compound  system  method  remark  stable charge with the Fermi level at the VBM of Si0.75Ge0.25 [e]  stable charge with the Fermi level at the CBM of Si0.75Ge0.25 [e]
N on Si's site near the interface of SiO2 on Si0.75Ge0.25(001) strained to Si  Si0.75Ge0.25 side of interface 1, d = 3.8 Å  HSE06 hybrid DFT  one site in one model; shallow levels aren't counted  0.00  -1